Ti72Si18C10 (amorphous), melt-quench model, fixed atomic positions; r2SCAN + Kubo-Greenwood on PBEsol geometries (remark: this method missed its lab check on glasses; a learned potential made the glass); electrical resistivity in the T → 0 limit 204 μΩ·cm
Au2 In1 Lu2 (P4/mbm, no. 127); LAK (remark: not checked against measurements; the lattice has imaginary phonons at 295 K in one or more functionals); Sharvin conductance per unit area through the (001) plane 0.644 ×10¹⁵ S/m²; Sharvin conductance per unit area through the (100) plane 0.301 ×10¹⁵ S/m²; Sharvin conductance per unit area through the (110) plane 0.291 ×10¹⁵ S/m²; Sharvin conductance per unit area through the (101) plane 0.616 ×10¹⁵ S/m²; Sharvin conductance per unit area through the (111) plane 0.594 ×10¹⁵ S/m²; average Sharvin conductance per unit area over all plane orientations 0.462 ×10¹⁵ S/m²
initially bare InP(110), after adsorbing 12.2 Br per nm², reaction Br(g) → Br(surface), 1.47 nm² cell; RPBE//r2SCAN+rVV10 (remark: r2SCAN+rVV10 missed its lab check on metals; a rebuilt layer, which a real surface needn't reach); integral reaction energy at this coverage, averaged from zero coverage -2.08 eV
NH3-assisted Si(NHSiH3)(NH2)2-NHSiH3 + H2O reaction (aqueous Si–N cleavage, silicon nitride cluster model), 3 additional explicit water molecules, 1 M etchant, associative mechanism; ωB97M-V/SMD//B3LYP-D4 (remark: this method missed its lab check); reactant complex (RC) electronic energy relative to infinitely separated reactants -38.0 kJ mol⁻¹; electronic energy of the first transition state (Si–O bond formation with hydrogen transfer) with respect to the isolated reactants 2.6 kJ mol⁻¹; electronic energy of adduct IM1 with respect to the separated reactants -14.3 kJ mol⁻¹; TS2 electronic energy (2 × H transfer, vs. free reactants) -6.2 kJ mol⁻¹; ΔEel(separated reactants → adduct IM2) -75.2 kJ mol⁻¹; TS3 electronic energy relative to the sum of the isolated reactant energies (2-fold H transfer) -10.2 kJ mol⁻¹
wurtzite aluminum nitride, zinc–zinc complex (Zn_Al–Zn_Al), charge 0, spin 1, about Cs symmetry, nucleus: N with 2 Al at 1.86 to 1.87 Å and 2 Zn at 1.98 to 2.20 Å, with the most spin; HSE06 (remark: sensitive to the k-mesh); smallest-magnitude principal value of the ¹⁴N hyperfine tensor -5.05 MHz; nitrogen-14 hyperfine interaction tensor eigenvalue with the middle absolute value -6.52 MHz; largest-magnitude principal value of the ¹⁴N hyperfine tensor 40.4 MHz; core spin-polarisation contribution to the ¹⁴N Fermi contact term -15.9 MHz
the reaction SiCl2F2* → SiCl2F* + F* on Si-terminated HfSi(210) (axes b < c < a); harmonic transition-state theory on r2SCAN+rVV10//rev-vdW-DF2 (remark: the same calculation in rev-vdW-DF2 missed its lab check on barriers; DFT didn't follow the whole path); 200 °C forward rate constant, log10(k/s⁻¹) 8.8; 300 °C forward rate constant, log10(k/s⁻¹) 9.3; 400 °C forward rate constant, log10(k/s⁻¹) 9.8; log10 of the site-normalized backward rate constant in s⁻¹ at unit coverages, 300 °C -4.2; log10 of the reactive sticking probability at 300 °C -2.0
ordered Ga0.875Al0.125As (F-43m, no. 216), gallium-site tantalum, chemically ordered alloy, 4a site, 4 As neighbors, mean bond length 2.46 Å; r2SCAN; distance between Ta and its nearest neighbor As in the +1 charge state 2.51 Å; distance of the Ta atom from the lattice site, charge +1 0.05 Å; distance between Ta and its nearest neighbor As in the 0 charge state 2.52 Å; distance of the Ta atom from the lattice site, charge 0 0.03 Å
initially bare TiN(100), with N replaced by 2 O at 11.2 per nm², recoil ejection of TiO from the surface, outward-normal kick to the whole TiO group incl. shared ligands, 4 Ti-O and 2 O-Ti bonds to the surface, Ti 0.44 Å below the highest atom, 0.71 nm² cell, 0 K; PBEsol on r2SCAN geometries (remark: not checked against measurements); rigid separation energy of neutral TiO from the surface (no atoms relaxed) 11.41 eV